First-principles data

| formula | space group | method | ratio of absorption cross-section to particle volume for a small sphere suspended in water at wavelengths of 400 to 700 nm [μm²/μm³] | ratio of absorption cross-section to particle volume for a small sphere suspended in water at wavelengths of 700 to 1350 nm [μm²/μm³] |
|---|---|---|---|---|
| AsPdSe₃ | P2₁/m | r²SCAN+rVV10 | 14 | 5.3 |